4H-SiC, C_i–P_Si center, 4H polytype, charge 0, Cs symmetry; RPBE at r2SCAN's lattice; carbon–carbon bond distance in the defect centre 1.407 Å; minimum P-C bond distance at the defect site 1.676 Å